DFT results

Compound  Space group  Functional  Result
Ag7SnSe6  R3  r²SCAN  band center ε_4p − E_F of occupied Se states -2.58 eV
SiBiP  P3m1  r2SCAN+rVV10  band center ε_3p − E_F of occupied P states -3.82 eV
Y4AuAsTe2  P2/m  r2SCAN+rVV10  band center ε_4p − E_F of occupied As states -2.99 eV; Te 5s PDOS per atom integrated over occupied states 1.6; band center ε_5s − E_F of occupied Te states -12.30 eV; Te 5p PDOS per atom integrated over occupied states 4.6; band center ε_5p − E_F of occupied Te states -3.89 eV
Y8SiSe3S3  R-3m  r²SCAN  band center ε_3p − E_F of occupied S states -5.44 eV